V_O near the interface of HfO₂/SiO₂ on Si₀.₇₅Ge₀.₂₅(001) pseudomorphically strained to Si, 2.6 Å into the amorphous SiO2 from interface 1, the upper (001) face of Si0.75Ge0.25 against SiO2, total charge 0, reaction: among the atoms of Si-Si + H2, a step that breaks H-H and forms Hf-O, Si-H and Si-H | HSE06 (remark: one path at one site in one model; the reactants have a lower arrangement; not checked against measurements) | energy of the initial state relative to the neutral site alone and H2 in the gas 0.31 eV
baddeleyite-type HfO₂, Li interstitial (Liᵢ), lowest formation energy configuration for each q | HSE06 (remark: not checked against measurements) | lowest principal value of the elastic dipole (positive if it expands the crystal) (charge +1, Fermi level at the valence band top) -2.2 eV | middle principal value of the elastic dipole (positive if it expands the crystal) (charge +1, Fermi level at the valence band top) 2.9 eV | highest principal value of the elastic dipole (positive if it expands the crystal) (charge +1, Fermi level at the valence band top) 8.3 eV
third intermediate in the aqueous cleavage of the Si-Ge bond of SiHF2-GeH3 (a cluster model of SiGe) by HF2⁻, 3 further explicit waters, etchant at 1 mol/L, associative path; at this point: with the bond broken and a new group on the center | ωB97M-V/SMD//B3LYP-D4 | intrinsic atomic orbital charge on the central Si 1.81 e | intrinsic atomic orbital charge on the leaving Ge -0.32 e
a-In–Ga–Zn–O with cation ratio In:Ga:Zn = 1:3:6, O atom (bonded to 1 In and 2 Zn; to 1 In and 3 Zn without the defect; 1.82 Å from the defect) at an O vacancy (charge +2; the missing O was bonded to 1 In and 2 Zn; nearest metals In at 2.1 Å, Zn at 2.3 Å, Zn at 3.0 Å, Ga at 3.3 Å and Zn at 3.4 Å) | LAK on r2SCAN geometries (remark: such values missed their lab check; a learned potential made the glass) | quadrupole coupling C_Q of ¹⁷O -4.31 MHz
Σ13 (431)[-111] symmetric tilt grain boundary in diamond-cubic Ge | r2SCAN | radius of the largest interstitial hole, to the nearest nucleus 2.80 Å
alpha-cristobalite SiO₂ (101) surface carrying 4.9 × 10¹⁴ single silanols/cm², band of the Si-O stretch of O bonded to two Si (mixed with the O-Si stretch of SiH3 bonded to O; one mode per cell) at the reacting site after the step O-H* + SiH3(NiPr2) → O-SiH3* + HNiPr2, 1.6 nm² surface cell | rev-vdW-DF2 (remark: the product may have lower forms) | mean length of the stretching bonds 1.623 Å
Co segregated at the Σ5 (210)[001] symmetric tilt grain boundary in fcc Rh, one segregated atom for every 0.81 nm² of boundary | r2SCAN (remark: only its sign was checked against measurements; the host has moments that may be an artifact) | Rice-Wang change in the work of separation per solute atom (negative if embrittling) (solute at its most stable site on either fracture surface) -0.17 eV | change in the work of separation per area (solute at its most stable site on either fracture surface) -0.03 J/m²
bare (0001) face of ruthenium, reaction HfCp(NMe2)3 → C11H22HfN3* + H* (by C-H scission; HfCp(NMe2)3 = (cyclopentadienyl)tris(dimethylamido)hafnium) at a full inhibitor layer of trimethylamine (bound by NMe3 → C3H8N* + ½ H2; 3.2 per nm²), surface cell area 1.57 nm² | r2SCAN+rVV10 (remark: an unconfirmed saddle; the inhibitors move aside, over an unknown barrier) | Bader charge of the reacting Ru atom at the transition state 0.05 e | Bader charge of the reacting C atom at the transition state 0.24 e | Bader charge of the reacting H atom at the transition state -0.08 e